First-principles data

| compound | symmetry | theory | K_0 [GPa] |
|---|---|---|---|
| Sc2RhGa | P4/mmm | r2SCAN+rVV10 | 113 |